| Crystal | Case | Method | Remark | Result |
|---|---|---|---|---|
| dangling bond on an As atom back-bonded to one As, one Ga and one In, near the interface between Al2O3 and In0.5Ga0.5As(001) terminated by As | 1.3 Å into the In0.5Ga0.5As from interface 1, the upper As-terminated (001) face of In0.5Ga0.5As against Al2O3, total charge 0, reaction: As-H + H′2 → As-H′ + HH′ | RPBE | one path at one site in one model; not checked against measurements | E_IS − [E(neutral passivated site) + E(H2, gas)] 0.43 eV; energy of the activated complex (ref. charge-neutral passivated site alone and free H2) 2.47 eV; final-state energy minus the summed energies of the separate neutral passivated site and gas-phase H2 molecule 0.90 eV |
| substrate-free Hf0.5Zr0.5O2 film with a thickness of 8 cation layers, cut parallel to the (011) plane of the polar Pca21 crystal | polar axis c, Hf and Zr in alternate planes, 1×2 cell, with 1 × (OH⁻ added on the positive face and H⁺ added on the negative face) per 75 Å² cell | r2SCAN+rVV10 | not checked against measurements | cation-plane spacing d(7–8), numbered inwards from the face at the positive end of the polarisation 1.529 Å |
| Ne–Zr pair (neutral atoms, isolated) | lowest electronic state found, spin-unrestricted | scalar-relativistic r2SCAN | - | N↑ − N↓ at 0.5 Å separation 0.00; N↑ − N↓ at 0.6 Å separation 0.00; N↑ − N↓ at 0.7 Å separation 2; N↑ − N↓ at 0.8 Å separation 2; N↑ − N↓ at 0.9 Å separation 2; N↑ − N↓ at 1 Å separation 2 |
| F on O's site in amorphous InGaZnO4 (cooled at 270 K/ps) | at an O site originally bonded to Ga at 1.90 Å, Zn at 1.98 Å, Zn at 2.05 Å, In at 2.19 Å, Fermi level at the conduction band minimum, against ½F2 and ½O2 | HSE06 hybrid DFT | a learned potential made the glass; not checked against measurements; one site in one model | formation energy of the defect in the +1 charge state -0.75 eV |